Simulation summary

r2SCAN+rVV10 gives ordered CsIn0.5Al0.5Se2 in C2 a hole effective mass at 4° from the normal to the bc plane of 1.4 mₑ, a m_h at 4° to [001] of 1.8 mₑ and a b-axis hole effective mass of 8.9 mₑ.
r2SCAN+rVV10 gives Cs4ThO4 in C2/m a volume of 24.9 A^3/atom.
HSE06 predicts that CaAgSb in F-43m has a calculated minimum direct band gap of 0.90 eV, a calculated energy gap including spin-orbit interaction of 0.36 eV and a calculated min. direct gap (incl. SOC) of 0.70 eV.
r2SCAN gives K5Li2PrF10 in Pnma an electron effective mass along a of 0.56 mₑ, a m_e*[001] of 0.61 mₑ and an effective mass of electrons along the crystallographic b axis of 0.61 mₑ.
r2SCAN gives Sc3P2 in Pnma an electronic density of states at the Fermi level N(E_F) of 0.70 per eV per atom.
HSE06 predicts that Rb2Pd4U6S17 in P4/mnc has a calculated band gap of 1.69 eV.
r2SCAN predicts that Sr2SiS8O28 in P21/c has a compression modulus of 24 GPa.
r2SCAN predicts that SrCa2PdN in P4/mmm has an electric field gradient V_zz at Sr of -18.8 ×10²¹ V/m², an electric field gradient asymmetry η at the strontium nucleus of 0.00, an abs(C_Q) for Sr of 139 MHz, a highest pure quadrupole resonance frequency of strontium of 23.1 MHz, an electric field gradient V_zz at Ca of -11.6 ×10²¹ V/m² and an electric field gradient asymmetry η at the calcium nucleus of 0.07.